Calculated properties

Q: What does GGA-PBEsol give for Ga2BAl3N6 in P31m, no. 157 ((0001) in-plane biaxial strain of +1%)?
A: The volume is 10.0 A^3/atom.

Q: What does PET-OMAD-S (machine-learned potential) give for In6As in R-3m, no. 166?
A: The volume is 32.7 A^3/atom.